r2SCAN on HSE06 geometries predicts that F on N's site next to Mn on Ga's site in wurtzite GaN in P63mc (charge +1, spin 5/2, about Cs symmetry, nucleus: Ga with 4 N at 1.92 to 1.96 Å, 3.12 Å from the atom with the most spin, mean of 2 alike) has a ⁶⁹Ga nuclear quadrupole coupling eQV_zz/h of -6.50 MHz and a spin density integrated over the atom's Voronoi cell of 0.009 electrons.